At the MS0 level, Hg3S2Se (P6_3mc) (+3% equibiaxial strain in (0001), other strain components zero) shows a strain energy Es of 16.85 meV per atom and a direction-averaged in-plane stress σip (positive for tension) of 3.220 GPa.
At the PET-OMat-S (machine-learned potential) level, IrCo4Ni2 (R3m) (-2% biaxial strain in the (0001) plane) shows a strain energy Es of 14.47 meV per atom and a direction-averaged in-plane stress σip (positive for tension) of -10.34 GPa.
According to PET-OMat-S (machine-learned potential), B4P3As (P3m1) (+3.6% shear strain between [11-20] and [1-100]) has a strain energy Es of 7.259 meV per atom and a shearing stress (τ) of 5.255 GPa.
At the GFN1-xTB (tight binding) level, BIn3P4 (Imm2) (+2.4% biaxial strain parallel to (001)) shows a strain energy Es of 4.076 meV per atom and a direction-averaged in-plane stress σip (positive for tension) of 1.273 GPa.
At the PET-OMat-S (machine-learned potential) level, CuFe2Zr3 (Cmmm) (+2% equibiaxial strain in (001), other strain components zero) shows a strain energy Es of 10.80 meV per atom and a direction-averaged in-plane stress σip (positive for tension) of 5.069 GPa.
At the BLYP level, ilmenite-type CuO3V (R-3) (+4.5% [0001] uniaxial strain, lateral dimensions fixed) shows a strain energy Es of 8.438 meV per atom and an axial stress under uniaxial loading (tensile positive) of 6.024 GPa.
According to SevenNet-0+D3(BJ) (machine-learned potential), As2BaO6 (C2/c) ([001] axis strained uniaxially by +1.5%) has a strain energy Es of 1.093 meV per atom and an axial stress under uniaxial loading (tensile positive) of 1.627 GPa.
According to GGA-PBEsol, AlLaO5Ti (C2/c) (+3% biaxial strain parallel to (001)) has a strain energy Es of 15.98 meV per atom and a direction-averaged in-plane stress σip (positive for tension) of 6.819 GPa.
At the WC level, Mg6Te5Se (C2/m) (-3.6% uniaxial strain along [010]) shows a strain energy Es of 8.933 meV per atom and an axial stress under uniaxial loading (tensile positive) of -3.229 GPa.
At the GGA-PBEsol level, C40 CrSi2 (P6222) (+0.5% uniaxial strain along [0001]) shows a strain energy Es of 0.327 meV per atom and an axial stress under uniaxial loading (tensile positive) of 1.897 GPa.
According to PET-OMat-S (machine-learned potential), NiCuAl4 (P3m1) (-2% biaxial strain in the (10-10) plane) has a strain energy Es of 6.464 meV per atom and a direction-averaged in-plane stress σip (positive for tension) of -3.806 GPa.
According to HSE06+D3(BJ), C10H4Bi2S2 (P2_1/c) (+1% biaxial strain parallel to (001)) has a strain energy Es of 0.653 meV per atom and a direction-averaged in-plane stress σip (positive for tension) of 0.699 GPa.
At the DFT-LDA level, MnFe2MgN (P4/mmm) (+2% biaxial strain in the (001) plane) shows a strain energy Es of 10.56 meV per atom and a direction-averaged in-plane stress σip (positive for tension) of 7.629 GPa.
According to optB88-vdW, Cs2I6Po (Fm-3m) (+4.5% equibiaxial strain in (110), other strain components zero) has a strain energy Es of 15.97 meV per atom and a direction-averaged in-plane stress σip (positive for tension) of 1.024 GPa.
At the r²SCAN level, NbP2 (C2/m) (+3% biaxial strain parallel to (001)) shows a strain energy Es of 24.93 meV per atom and a direction-averaged in-plane stress σip (positive for tension) of 7.895 GPa.
According to r²SCAN, F2KO8RbSe2 (P1) (-3% equibiaxial strain in (010), other strain components zero) has a strain energy Es of 6.512 meV per atom and a direction-averaged in-plane stress σip (positive for tension) of -1.716 GPa.